Calculated properties

Compound, Space group, Case, Functional, Remark, Result
amorphous SiO2 with 4.1 OH per nm², -, "etch step (*O)SiF3 + HCl(g) + NH3(g) → *OH + NH3(g) + SiClF3(g) (HCl breaking the last Si-O back bond, with NH3 as the proton's relay; once the site has reacted with 2 HF), at the Si that starts bonded to F at 1.56, F at 1.57, F at 1.57 and O at 1.60 Å, whose 1.60 Å bond breaks, 1.45 nm² cell", HSE06-D3(BJ)//r²SCAN+rVV10, "r2SCAN+rVV10 missed its lab check on barriers; a barrierless path may exist; a higher saddle may lie on the way; a proton is already shared or passed in the adsorbed state; one patch of a glass that a learned potential made; one site of one small amorphous model; the saddle covers only a later part of the step; the surface is metastable, as it has a lower form", "activation energy from the adsorbed state 1.33 eV; overall energy barrier (largest increase from any state to a subsequent one, including desorption) 2.07 eV"
"thermal ALD of CoSi2 on Si-terminated CoSi2(111) from Co(iPr-amd)2, then Si2Cl6, then H2", -, "doses: 10 Pa for 2 s then 100 Pa for 10 s then 100 Pa for 10 s, with 5 s purges, iPr-amd: N,N'-diisopropylacetamidinate", a mean-field microkinetic model on rev-vdW-DF2 (worse than guessing on published processes), "this model missed its lab check; growth from the precursor alone may be false; the precursor already loosens a ligand as it lands; the model has no sink for the precursor's carbon, so any that stays limits growth; saturation is unsure, as dense layers rebuild the surface; no growth of CoSi2, with solid C favoured; that may be false, as this functional puts deposition too far uphill", net Co deposition per ALD cycle at 100 °C 0.0077 atoms/nm²; net Co deposition per ALD cycle at 200 °C 0.058 atoms/nm²; net Si deposition per ALD cycle at 200 °C 0.0054 atoms/nm²
IrO₂ (iridium(IV) oxide), #136, Ta-on-Ir substitution (Ta_Ir), optB86b-vdW on r²SCAN geometries, not checked against measurements, "Ta impurity formation energy, referenced to bulk Ta and bulk Ir -5.91 eV"
complex of one oxygen vacancy and 2 hydrogen atoms near the interface between HfO₂/SiO₂ and Si₀.₇₅Ge₀.₂₅(001) strained to the Si lattice, -, "in amorphous SiO₂, 0.9 Å from interface 1, where SiO₂ meets the top (001) surface of Si₀.₇₅Ge₀.₂₅", DFT-r2SCAN, one site in one model; this method missed its lab check, "Si-H bond distance, charge state 0 1.468 Å; Si-H stretch harmonic vibrational frequency in the 0 charge state 2287 cm-1; anharmonic Si-H stretch vibration wavenumber, q = 0 2220 cm-1; harmonic ν̃(Si–D) for defect charge 0 1645 cm-1; anharmonic stretch wavenumber of the Si-D bond, charge 0 1610 cm-1"
wurtzite gallium mononitride, #186, "H–Sn defect pair (Hᵢ–Sn_Ga), charge +1, spin 1/2, about Cs symmetry, nucleus: Ga with 4 N at 1.93 to 1.97 Å, 3.2 Å from the atom with the most spin", PBEsol on HSE06 geometries, this charge is never the stable one, CQ(⁶⁹Ga) 6.92 MHz; net unpaired spin inside the atomic Voronoi polyhedron 0.002 electrons
amorphous In-Ga-Zn oxide (In:Ga:Zn = 1:3:6), -, "Zn atom (bonded to 4 O; 3.57 Å from the defect) at an O vacancy with one H 2.5 Å away (charge -1; as H on metal; the missing O was bonded to 1 Ga and 2 Zn; the metals nearest to the vacant site are Zn at 1.3 Å, Ga at 1.7 Å, Ga at 2.8 Å, Zn at 2.9 Å and Zn at 3.4 Å)", LAK on r²SCAN geometries, "such values missed their lab check; a learned potential made the glass; metals trap two of the electrons, and in HSE06 such forms are almost never as stable as charge +1", C_Q(⁶⁷Zn) -13.7 MHz
reaction H2* + Cl* → HCl* + H* on Ni/Si-terminated NiSi(010) (axes b < a < c), -, -, rev-vdW-DF2, not checked against measurements, ΔE of reaction with adsorbates at infinite separation 0.75 eV
"polar orthorhombic (Pca21) HfO2 with Sr on 3.12% of the cation sites, compensating vacancies on 1.56% of the O sites and uncompensated vacancies on 3.12% of the O sites", -, "stress-free, one quasi-random Hf31SrO61 cell", r²SCAN+rVV10, -, unit-cell volume per cation site 33.21 Å^3; mean anion polar displacement (fluorite reference) 0.284 Å